Computed values

Compound & Symmetry & Theory & Result \\
\hline
Fr2Mn3S4 & Ibam & r2SCAN+rVV10 shifted to the HSE06 gap & refractive index at long wavelengths 2.14; electronic permittivity 4.57; refractive index at 589 nm 2.22; birefringence at long wavelengths 0.093; birefringence at 589 nm 0.116; Abbe number 17 \\
AgCuAsS4 & I-4 & DFT-r2SCAN & quadrupole coupling size (S) 31.5 MHz; highest NQR line (S) 16.0 MHz \\